Calculated properties

compound; method; remark; result
monolayer 1T-ZrS2 (free-standing) containing O2_S; HSE; "the same atoms are lower as another defect; not checked against measurements"; zero-charge formation energy from gaseous O2 and α-S -3.39 eV
Hf_Te point defect in suspended monolayer 2H-MoTe2; r2SCAN+rVV10; not checked against measurements; formation energy when neutral (from hcp Hf and solid Te) 2.13 eV
vacancy–substitutional complex V_Se–Fe_W in a freestanding 2H-WSe2 sheet; HSE; "a hybrid suits the metal reservoir poorly; not checked against measurements"; formation energy when neutral (from bcc Fe, bcc W and solid Se) 4.69 eV
Te adatom on a freestanding 2H-MoS2 monolayer; r2SCAN+rVV10; not checked against measurements; E_f(q = 0), referenced to bulk Te 1.46 eV
Sb substitutional at the Se site of freestanding single-layer 1T-PtSe2; r2SCAN+rVV10; not checked against measurements; E_f^0 referenced to solid antimony and solid selenium 1.11 eV
Si substitutional at the Hf site of freestanding single-layer 1T-HfS2; HSE; "a lower bound, as the guest's own compounds aren't counted; not checked against measurements"; "formation energy of the neutral defect under Hf-rich conditions, with μ_Si referenced to diamond-structure Si 4.33 eV; formation energy of the neutral defect under S-rich conditions, with μ_Si referenced to diamond-structure Si -0.98 eV"
Zn on Sn's site in free-standing monolayer 1T-SnS2; r2SCAN+rVV10; "a lower bound, as the guest's own compounds aren't counted; not checked against measurements"; "formation enthalpy of the neutral defect, ΔHf(q = 0), Sn-rich, Zn chemical potential set by hcp Zn 1.68 eV; formation enthalpy of the neutral defect, ΔHf(q = 0), S-rich, Zn chemical potential set by hcp Zn 0.30 eV"
N replacing one S atom in isolated 1L pentagonal PdS2; r2SCAN+rVV10; "a lower bound, as the guest's own compounds aren't counted; not checked against measurements"; "neutral-state formation energy, S-rich, relative to N2 gas for N 2.02 eV; neutral-state formation energy, Pd-rich, relative to N2 gas for N 1.70 eV"
Ag_Sn in free-standing monolayer SnO; r2SCAN+rVV10; not checked against measurements; formation energy when neutral (from fcc Ag and α-Sn) 3.06 eV
interstitial Ni inside the layer in free-standing monolayer 2H-MoSe2; r2SCAN+rVV10; "the same atoms are lower as another defect; not checked against measurements"; formation energy of the neutral defect relative to bulk fcc Ni 2.32 eV
N on S's site in free-standing monolayer WS2 (2H) under 2% biaxial tension; r2SCAN+rVV10; "a lower bound, as the guest's own compounds aren't counted; not checked against measurements"; "neutral-state formation energy, W-rich, relative to N2 gas for N 0.54 eV; neutral-state formation energy, S-rich, relative to N2 gas for N 1.80 eV"
missing S atom in free-standing puckered monolayer SnS; HSE; not checked against measurements; "E_form of the neutral defect relative to bulk α-S 2.21 eV; formation energy of the neutral defect under Sn-rich conditions 1.40 eV; formation energy of the neutral defect under S-rich conditions 2.21 eV"
free-standing hexagonal BN monolayer with one N atom replaced by Co; r2SCAN+rVV10; "depends on the cell's size; a lower bound, as the guest's own compounds aren't counted; not checked against measurements"; "formation enthalpy of the neutral defect, ΔHf(q = 0), B-rich, Co chemical potential set by hcp Co 5.25 eV; formation enthalpy of the neutral defect, ΔHf(q = 0), N-rich, Co chemical potential set by hcp Co 7.94 eV"
substitutional Ti at an inner S site in a freestanding TiS3 monolayer; HSE; "depends on the cell's size; the same atoms are lower as another defect; not checked against measurements"; "formation energy when neutral (from hcp Ti and α-S) 1.67 eV; formation energy of the neutral defect under Ti-rich conditions 0.17 eV; formation energy of the neutral defect under S-rich conditions 6.15 eV"
C on S's site in free-standing monolayer GeS (puckered); r2SCAN+rVV10; not checked against measurements; formation energy when neutral (from graphite and α-S) 3.99 eV
an adatom of Cu on free-standing monolayer InSe; HSE; "the same atoms are lower as another defect; not checked against measurements"; formation energy of the neutral defect relative to bulk fcc Cu 1.96 eV
O2 on Se's site in free-standing monolayer PdSe2 (pentagonal); rev-vdW-DF2; "a lower bound, as the guest's own compounds aren't counted; not checked against measurements"; "neutral-state formation energy, Se-rich, relative to O2 gas for O -0.75 eV; neutral-state formation energy, Pd-rich, relative to O2 gas for O -0.94 eV"
antimony ad-atom on a free-standing GaS sheet one layer thick; HSE; not checked against measurements; E_f(q = 0), referenced to bulk Sb 2.48 eV
Bi on Sn's site in free-standing monolayer 1T-SnSe2; rev-vdW-DF2; not checked against measurements; charge-neutral formation energy, solid Bi and α-Sn references 0.88 eV